DFT results

- a free-standing (011) film of 5 cation layers cut from polar orthorhombic (Pmn21) HfO2, indexed on a 3.4 × 5.1 × 3.8 Å cell, with 2 × (O replaced by NH) on each face per 43 Å² cell: r2SCAN on r2SCAN+rVV10 geometries (remark: not checked against measurements; includes the effect of the field from its faces' net charge; it may have no barrier to the lower form; only metastable) excess energy per surface area (mean of both faces, relative to the crystal and free NH3 and H2O at 0 K) 2.437 J/m², energy relative to the bulk monoclinic (P21/c) phase and free NH3 and H2O at 0 K 785.9 meV per cation